Computed values

Calculations on initially bare GaN(10-10), after adsorbing 2.0 Cl per nm² (0.99 nm² cell) with r²SCAN+rVV10 yield a shift of the vacuum level from the unmodified surface, relative to the potential deep in the slab of 0.96 eV.
Calculations on Mo on a lattice site (Mo_Si) in diamond cubic Si (q = -1, S = 1/2, n_def = 1 × 10²⁰ cm⁻³, no scattering by free electrons or holes) with HSE06 (partly with r²SCAN force constants) + T-matrix and Boltzmann transport (remark: the same calculation in r2SCAN missed its lab check on dopants that give free carriers; leaves out scattering by the defect's spin or reorientation; from a small supercell, whose images affect the defect strongly; the force constants are rough) yield a mean defect-induced phonon scattering rate at 1 THz of 0.32 ns⁻¹, a mean defect-induced phonon scattering rate at 1.5 THz of 2.1 ns⁻¹, a mean defect-induced phonon scattering rate at 2 THz of 14 ns⁻¹, a mean defect-induced phonon scattering rate at 3 THz of 180 ns⁻¹, a mean defect-induced phonon scattering rate at 4 THz of 150 ns⁻¹ and a mean defect-induced phonon scattering rate at 6 THz of 110 ns⁻¹.
Calculations on Nb on C's site in C in Fd-3m (charge 0, spin 1/2, about D2d symmetry, nucleus: C with 4 C at 1.52 to 1.55 Å, 3.95 Å from the atom with the most spin, mean of 8 alike) with PBEsol on HSE06 geometries yield an isotropic ¹³C hyperfine coupling constant of 1.99 MHz, a ¹³C anisotropic hyperfine parameter b (A∥ = a + 2b) of 0.55 MHz and a Voronoi atomic spin population ρ of 0.003 electrons.
Calculations on the 10 non-hydroxyl O atoms (those within 4 Å of the defect) at interstitial H (charge +1; as a hydroxyl; nearest metals In at 2.3 Å, In at 2.6 Å, In at 2.7 Å, In at 2.9 Å and In at 3.3 Å) in amorphous In-Ga-Zn oxide (In:Ga:Zn = 3:1:1) with r2SCAN (remark: not checked against measurements; a learned potential made the glass; includes a lasting rearrangement of the glass; without the cell's charged background, about 0.2 eV higher per unit of positive charge) yield an average initial-state O 1s core-level binding energy shift relative to the same atoms in the defect-free structure of -0.18 eV.
Calculations on an O atom (bonded to 3 In at 2.05 to 2.09 Å) in a-InGaO (In:Ga = 2:1) (pristine, quenched model 3) with LAK on r²SCAN geometries (remark: such values missed their lab check; a learned potential made the glass) yield a C_Q(¹⁷O) of 5.18 MHz.
With B2GP-PLYP-D3(BJ)//ωB97X-D3(BJ), we obtain for the TiCl₄⁻/TiCl₄(thf) DEA channel (gas phase, intact THF as the neutral fragment) (thf: tetrahydrofuran) (remark: not checked against measurements) a reaction threshold energy from thermochemistry at 0 K of -1.99 eV.
With r2SCAN, we obtain for an O atom (bonded to 1 In, 1 Ga and 2 Zn; 2.87 Å from the defect) at an O vacancy holding one H (charge +1; as H on metal; the missing O was bonded to 2 Ga and 2 Zn; nearest metals Zn at 1.7 Å, Ga at 1.9 Å, Ga at 2.3 Å, Zn at 2.4 Å and Ga at 3.4 Å) in amorphous In-Ga-Zn oxide (In:Ga:Zn = 1:3:2) (remark: such values missed their lab check; a learned potential made the glass) a C_Q(¹⁷O) of -2.53 MHz and an EFG asymmetry parameter η of 0.79.
Calculations on the complex formed by a substitutional Ti impurity at the Si site and a substitutional Cl impurity at the C site (Ti_Si–Cl_C) in 4H-CSi (4H polytype, charge +2, spin 1/2, on the quasi-cubic site of C and the quasi-cubic site of Si, about Cs symmetry, nucleus: Si with 3 C at 1.82 to 1.83 Å and 1 Cl at 2.28 Å, 3.9 Å from the atom with the most spin, mean of 2 alike) with HSE06 (remark: the isotropic part lacks core polarization) yield a ²⁹Si isotropic hyperfine coupling constant of -7.11 MHz and an anisotropic ²⁹Si hyperfine constant b (A∥ = a + 2b) of -0.89 MHz.
With r²SCAN with HSE06 band edges, we obtain for the Mn interstitial (Mnᵢ) in tetragonal O₃PbTi (dopant-favourable growth limit, μ_Mn − μ_Mn(elemental) = -1.57 eV) (remark: a lower state may be missing; the defect may not keep this charge in a larger cell; not checked against measurements) a formation energy E_f of the defect with charge +4 for a Fermi level at the top of the valence band of -2.95 eV.
With LAK with a full core hole on r²SCAN geometries, we obtain for an O atom (neighbours Ga at 1.83 Å (which has 5 O), Ga at 1.92 Å (5 O), In at 2.16 Å (6 O)) in a-InGaO (In:Ga = 1:5) (quenched, defect-free, sample ID 4, 1 eV broadening applied, energy calibrant: measured ZnO peak) (remark: such values missed their lab check; a learned potential made the glass) a rising-edge energy at 0.25 Mb in the O K-edge absorption spectrum of 532.25 eV, an E_centroid (O K-edge XAS, 528–548 eV) of 538.90 eV, an O K-edge XAS peak position (1st of 2 peaks) of 533.8 eV and an energy position of oxygen K-edge XANES peak 2 of 2 of 539.7 eV.
With G0W0@ωB97X-D3(BJ)//ωB97X-D3(BJ), we obtain for gaseous GeBr2I (name: dibromoiodogermyl radical) (remark: not checked against measurements) a BE of occupied level 13 (levels counted from the highest, degeneracies grouped) of 16.7 eV, a BE of occupied level 14 (levels counted from the highest, degeneracies grouped) of 17.3 eV, a BE of occupied level 15 (levels counted from the highest, degeneracies grouped) of 21.7 eV, a BE of occupied level 16 (levels counted from the highest, degeneracies grouped) of 24.2 eV and a BE of occupied level 17 (levels counted from the highest, degeneracies grouped) of 24.7 eV.
With HSE06, we obtain for Ga on Ge's site next to a vacancy of O in rutile GeO2 in P42/mnm (charge 0, spin 1/2, about Cs symmetry, nucleus: Ge with 5 O at 1.86 to 1.93 Å, with the most spin) (remark: this charge is never the stable one; the isotropic part lacks core polarization) an isotropic hyperfine coupling A_iso of the ⁷³Ge nucleus of -435 MHz and a ⁷³Ge dipolar hyperfine constant T (A∥ = a_iso + 2T) of -11.9 MHz.